With Boltzmann equation in the hybrid HSE06, we obtain for Mg3NiO4 (Pm-3m) (temperature: 600) (remark: without scattering by spins) an average κ_L at 600 K (HSE06, BTE) of 16.69 W m⁻¹ K⁻¹, a smallest principal value of the HSE06 BTE lattice thermal conductivity tensor at 600 K of 16.69 W m⁻¹ K⁻¹ and a ratio of maximum to minimum directional lattice thermal conductivity at 600 K from the Boltzmann transport equation with HSE06 of 1.00. Calculations on CaFe2O4-type strontium yttrium oxide (temperature: 600) with Boltzmann equation in the hybrid HSE06 yield an average κ_L at 600 K (HSE06, BTE) of 2.14 W m⁻¹ K⁻¹, a smallest principal value of the HSE06 BTE lattice thermal conductivity tensor at 600 K of 1.54 W m⁻¹ K⁻¹, a ratio of maximum to minimum directional lattice thermal conductivity at 600 K from the Boltzmann transport equation with HSE06 of 2.11, an avg. phonon linewidth/frequency (600 K, BTE, HSE06) of 6.07 % and a relative coherence contribution to the lattice thermal conductivity at 600 K (BTE, HSE06) of 29.66 %. With Boltzmann equation in the hybrid HSE06, we obtain for trigonal GaSiO3 (P-31m) (temperature: 600) an average κ_L at 600 K (HSE06, BTE) of 17.47 W m⁻¹ K⁻¹, a smallest principal value of the HSE06 BTE lattice thermal conductivity tensor at 600 K of 12.48 W m⁻¹ K⁻¹, a ratio of maximum to minimum directional lattice thermal conductivity at 600 K from the Boltzmann transport equation with HSE06 of 1.60, an avg. phonon linewidth/frequency (600 K, BTE, HSE06) of 1.74 % and a relative coherence contribution to the lattice thermal conductivity at 600 K (BTE, HSE06) of 3.50 %.